Calculations on Nb₂TiSr₂TlRbO₁₀ (Cc, monoclinic) with r2SCAN meta-GGA yield an energy of formation of -2.92 eV/atom.

Calculations on HgHfSc₃B₇ (P3̄1m, trigonal) with r2SCAN meta-GGA yield an energy of formation of -0.86 eV/atom.

With r2SCAN meta-GGA, we obtain for Li2TeO4 (P4122) an energy of formation of -1.68 eV/atom.

Calculations on GdTi14Ge16TaO48 (R3) with r2SCAN+U+rVV10 yield an energy of formation of -2.43 eV/atom.

With r2SCAN meta-GGA, we obtain for InNi₄Y (F4̄3m, cubic) an energy of formation of -0.36 eV/atom.

Calculations on Al₅Zr₂Ge (Cmmm, orthorhombic) with r2SCAN meta-GGA yield an energy of formation of -0.50 eV/atom.

With r2SCAN meta-GGA, we obtain for Al₃Be₂Mg₂Li₃S₁₀ (P2₁, monoclinic) an energy of formation of -1.42 eV/atom.

With r2SCAN meta-GGA, we obtain for PtPd₂Se (Cmcm, orthorhombic) an energy of formation of -0.15 eV/atom.

Calculations on CoLa₂N₂ (I4/mmm, tetragonal) with r2SCAN meta-GGA yield an energy of formation of -1.17 eV/atom.

With r2SCAN meta-GGA, we obtain for MoTi₂B₄C (P6̄m2, hexagonal) an energy of formation of -0.85 eV/atom.

With r2SCAN meta-GGA, we obtain for Hg₂Mg₁₀B₁₈O₃₉ (Cm, monoclinic) an energy of formation of -2.61 eV/atom.

With r2SCAN meta-GGA, we obtain for Ba24AuIn16P31 (P1) an energy of formation of -1.01 eV/atom.

Calculations on Sc₁₅GdBa₁₆O₄₀ (Pm, monoclinic) with r2SCAN meta-GGA yield an energy of formation of -3.39 eV/atom.

With r2SCAN+rVV10, we obtain for WSnTiO₇ (P2₁/c, monoclinic) an energy of formation of -2.48 eV/atom.

Calculations on HfMg₂CaLi₂N₄ (P3̄m1, trigonal) with r2SCAN+rVV10 yield an energy of formation of -1.16 eV/atom.

With r2SCAN+rVV10, we obtain for Sc₃KS₄ (R3̄m, rhombohedral) an energy of formation of -2.10 eV/atom.